First-principles data

r2SCAN-D4/SMD//B3LYP-D4 run on aqueous cleavage of the Si-Sb bond of Si(OH)3-SbH2 (a cluster model of antimony-doped silicon) by HF, microsolvated by 3 extra waters, 1 mol/L etchant, associative route (remark: this method missed its lab check) finished: Gibbs energy of the product complex relative to the separated reactants (25 °C) = -87.3 kJ/mol
r2SCAN-D4/SMD//B3LYP-D4 run on aqueous Si–N bond cleavage in Si(NHSiH3)F2-NHSiH3 (Si3N4 cluster model) by H2O with the assistance of NH3, microsolvated by 3 extra waters, 1 mol/L etchant, associative route (remark: this method missed its lab check) finished: Gibbs energy of the product complex relative to the separated reactants (25 °C) = -50.4 kJ/mol
r2SCAN-D4/SMD//B3LYP-D4 run on the aqueous cleavage of the Ga-O bond of Ga(OH)2(H2O)-OSi(OH)3 (a cluster model of a silicate of Ga) by HF, 3 further explicit waters, etchant at 1 mol/L, a path on which the metal first binds the new group (remark: this method missed its lab check; includes the metal's uptake of water; the metal may hold too few waters; forms with a further bridge, which can be much lower, were left out) finished: Gibbs energy of the product complex relative to the separated reactants (25 °C) = -28.5 kJ/mol
ωB97M-V/SMD//B3LYP-D4 run on the aqueous cleavage of the Si-Si bond of Si(SiH3)(OH)2-SiH3 (a cluster model of silicon) by F⁻, 1 further explicit water, etchant at 1 mol/L, associative path (remark: this method missed its lab check; with so few waters the separated reactants lie too high, so the etchant seems too reactive) finished: Gibbs energy of the product complex relative to the separated reactants (25 °C) = -118.7 kJ/mol
ωB97M-V/C-PCM//B3LYP-D4 run on cleavage of Hf-O in Hf(OH)3-OTi(OH)3 (cluster model for doped/mixed HfO2) by HCl, in water, 3 extra explicit H2O, [preassociated etchant] = 1 M, via initial coordination of the entering group to the metal (remark: this method missed its lab check; includes the metal's uptake of water; the metal may hold too few waters; forms with a further bridge, which can be much lower, were left out) finished: Gibbs energy of the product complex relative to the separated reactants (25 °C) = -106.2 kJ/mol
ωB97M-V/SMD//B3LYP-D4 run on the aqueous cleavage of the Si-Si bond of SiH(SiH3)(OH)-SiH3 (a cluster model of silicon) by OH⁻ with N(CH3)4⁺, 3 further explicit waters, etchant at 1 mol/L, its parts already together, associative path (remark: this method missed its lab check) finished: Gibbs energy of the product complex relative to the separated reactants (25 °C) = -109.6 kJ/mol
LC-ωPBE-D3(BJ)/SMD//B3LYP-D4 run on cleavage of the Sc–O bond by aqueous HF2⁻ in the Sc(OH)2(H2O)-OSc(OH)2(H2O) cluster model of Sc2O3, 3 additional explicit H₂O, etchant at 1 mol L⁻¹, path starting with binding of the new group at the metal center (remark: this method missed its lab check; includes the metal's uptake of water; the metal may hold too few waters; forms with a further bridge, which can be much lower, were left out) finished: Gibbs energy of the product complex relative to the separated reactants (25 °C) = -106.4 kJ/mol
PBE0-D3(BJ)/SMD//B3LYP-D4 run on aqueous cleavage of the Si-O bond of SiH(SiH3)2-OH (a cluster model of silicon) by F⁻, microsolvated by 3 extra waters, 1 mol/L etchant, associative route (remark: this method missed its lab check) finished: Gibbs energy of the product complex relative to the separated reactants (25 °C) = 90.1 kJ/mol
ωB97M-V/C-PCM//B3LYP-D4 run on the aqueous cleavage of the Si-Si bond of Si(OH)3-SiH2F (a cluster model of silicon) by OH⁻, 3 further explicit waters, etchant at 1 mol/L, associative path (remark: this method missed its lab check) finished: Gibbs energy of the product complex relative to the separated reactants (25 °C) = -140.8 kJ/mol
LC-ωPBE-D3(BJ)/SMD//B3LYP-D4 run on aqueous cleavage of the Ge-O bond of GeH2(GeH3)-OH (a cluster model of germanium) by F⁻, microsolvated by 3 extra waters, 1 mol/L etchant, associative route (remark: this method missed its lab check) finished: Gibbs energy of the product complex relative to the separated reactants (25 °C) = 89.4 kJ/mol
PBE0-D3(BJ)/SMD//B3LYP-D4 run on the aqueous cleavage of the Ga-P bond of Ga(OH)2(H2O)-PH2 (a cluster model of GaP) by acid hydrolysis with H3O⁺, 1 further explicit water, etchant at 1 mol/L, hydrolysis (remark: this method missed its lab check; includes the metal's uptake of water; the metal may hold too few waters; with so few waters the separated reactants lie too high, so the etchant seems too reactive) finished: Gibbs energy of the product complex relative to the separated reactants (25 °C) = -5.9 kJ/mol
ωB97M-V/SMD//B3LYP-D4 run on reaction in which H2O2 in water oxidizes the silicon–germanium bond of the SiGe model cluster SiH2(GeH3)-GeH3, 6 more waters included explicitly, 1 mol dm⁻³ etchant, oxidation proceeds stepwise (remark: this method missed its lab check; a structure keeps a stray imaginary mode) finished: Gibbs energy of the product complex relative to the separated reactants (25 °C) = -392.8 kJ/mol